{"compound": "CSi9", "space_group": "I-4m2", "method": "PBE", "density [g/cm³]": 2.420, "mean distance to the nearest neighbour [Å]": 2.257, "lattice constant a [Å]": 3.710, "lattice constant c [Å]": 26.41, "mean distance from the C site to its 4 nearest neighbours [Å]": 2.097}